Formula  Symmetry  Case  Method  Result
MoSe3Te5W3  Cm, No. 8  point defect Cr_W (site 2 of 3), 1 of 6 replaced  r²SCAN+rVV10  unit cell dimension a 28.42 Å; lattice parameter b 3.441 Å; unit-cell edge length c 5.956 Å; ⟨dNN⟩ (dopant site, 6-fold coordination) 2.583 Å; relative variation of the volume per atom -0.684 %
MnRh2Ti(110) surface  P4/mmm, No. 123  8.7 Å thick layer  r2SCAN  DOS within ~0.2 eV of EF 0.592 states/eV per atom; spin polarisation of the electronic states near the Fermi level 9.27 %; highest spin magnetic moment among all atomic sites 4.109 Bohr magnetons